Crystal	Space group	Case	Theory	Result
ThTeF2	P21/m	(10-1) surface	HSE06, with the vacuum from r²SCAN+rVV10	ionisation energy by HSE06 4.87 eV; electron affinity by HSE06 2.47 eV
monoclinic Sr5La7Cu12O36	C2	compare: mixture	LDA	volume in LDA 10.75 Å³ per atom; formation energy in LDA -2.099 eV per atom